Calculated properties

According to r²SCAN with spin–orbit coupling, InIrRuTi in F-43m (remark: The undoped crystal's own electrons and holes change the coefficient by 10 μV/K or more up to 10²⁰ per cm³ at 300 K, up to 10²⁰ at 600 K and up to 10²⁰ at 900 K, and the second set's often at heavier doping and lower temperature too. Those values, of which some even have their sign reversed, hang on the overlap, and on giving electrons and holes the same relaxation time. HSE06 gives these bands a gap of 0.26 eV) has a undoped Seebeck coefficient (300 K) of -28 μV/K, a undoped Seebeck coefficient (600 K) of -9 μV/K and a undoped Seebeck coefficient (900 K) of 9 μV/K.
According to r²SCAN with spin–orbit coupling, YSeS in Immm (remark: The undoped crystal's own electrons and holes change the coefficient by 10 μV/K or more up to 10¹⁸ per cm³ at 600 K and up to 10²⁰ at 900 K, and the second set's often at heavier doping and lower temperature too. Those values, of which some even have their sign reversed, hang on the gap, and on giving electrons and holes the same relaxation time. r2SCAN usually makes a gap too narrow. HSE06 gives these bands a gap of 1.24 eV) has a undoped Seebeck coefficient (600 K) of -495 μV/K and a undoped Seebeck coefficient (900 K) of -360 μV/K.
At the HSE06 with spin–orbit coupling level, Ru3Ti2As2 in R3m shows a undoped Seebeck coefficient (a, 600 K) of 212 μV/K, a undoped Seebeck coefficient (a, 900 K) of 219 μV/K, a undoped Seebeck coefficient (c, 600 K) of -211 μV/K and a undoped Seebeck coefficient (c, 900 K) of -58 μV/K.
According to HSE06 with spin–orbit coupling, BeCu2GeS4 in I-42m has a undoped Seebeck coefficient (900 K) of -223 μV/K.
According to r²SCAN with spin–orbit coupling, chalcopyrite SnMgAs2 in I-42d (remark: The undoped crystal's own electrons and holes change the coefficient by 10 μV/K or more up to 10¹⁸ per cm³ at 900 K, and the second set's often at heavier doping and lower temperature too. Those values hang on the gap, and on giving electrons and holes the same relaxation time. r2SCAN usually makes a gap too narrow. HSE06 gives these bands a gap of 1.25 eV) has a undoped Seebeck coefficient (a, 600 K) of -577 μV/K, a undoped Seebeck coefficient (a, 900 K) of -370 μV/K, a undoped Seebeck coefficient (c, 600 K) of -553 μV/K and a undoped Seebeck coefficient (c, 900 K) of -350 μV/K.
According to r²SCAN with spin–orbit coupling, IrSb2 in P2_1/c (remark: The undoped crystal's own electrons and holes change the coefficient by 10 μV/K or more up to 10¹⁸ per cm³ at 600 K and up to 10¹⁹ at 900 K, and the second set's often at heavier doping and lower temperature too. Those values hang on the gap, and on giving electrons and holes the same relaxation time. HSE06 gives these bands a gap of 0.81 eV) has a undoped Seebeck coefficient (300 K) of 403 μV/K, a undoped Seebeck coefficient (600 K) of 192 μV/K and a undoped Seebeck coefficient (900 K) of 116 μV/K.
At the r²SCAN with spin–orbit coupling level, Au3SbS3 in R3c shows a undoped Seebeck coefficient (900 K) of -536 μV/K.
According to HSE06 with spin–orbit coupling, MgSrBaAs2 in Cmc2_1 has a undoped Seebeck coefficient (a, 900 K) of -549 μV/K, a undoped Seebeck coefficient (b, 900 K) of -194 μV/K and a undoped Seebeck coefficient (c, 900 K) of 106 μV/K.
According to HSE06 with spin–orbit coupling, SnCdCa in P-62m has a undoped Seebeck coefficient (a, 300 K) of -100 μV/K, a undoped Seebeck coefficient (a, 600 K) of -114 μV/K, a undoped Seebeck coefficient (a, 900 K) of -108 μV/K, a undoped Seebeck coefficient (c, 300 K) of -25 μV/K, a undoped Seebeck coefficient (c, 600 K) of -34 μV/K and a undoped Seebeck coefficient (c, 900 K) of -40 μV/K.
At the HSE06 with spin–orbit coupling level, Ca3GeN3 in R-3 shows a undoped Seebeck coefficient (900 K) of -247 μV/K.
At the HSE06 with spin–orbit coupling level, InCdPSe in R3m shows a undoped Seebeck coefficient (900 K) of -508 μV/K.
According to r²SCAN with spin–orbit coupling, Cu3POSe3 in Cm (remark: The undoped crystal's own electrons and holes change the coefficient by 10 μV/K or more up to 10¹⁸ per cm³ at 600 K and up to 10¹⁹ at 900 K, and the second set's often at heavier doping and lower temperature too. Those values, of which some even have their sign reversed, hang on the gap, and on giving electrons and holes the same relaxation time. r2SCAN usually makes a gap too narrow. HSE06 gives these bands a gap of 1.28 eV) has a undoped Seebeck coefficient (best conducting, 300 K) of -362 μV/K, a undoped Seebeck coefficient (best conducting, 600 K) of -213 μV/K, a undoped Seebeck coefficient (best conducting, 900 K) of -169 μV/K, a undoped Seebeck coefficient (second, 300 K) of -574 μV/K, a undoped Seebeck coefficient (second, 600 K) of -380 μV/K and a undoped Seebeck coefficient (second, 900 K) of -295 μV/K.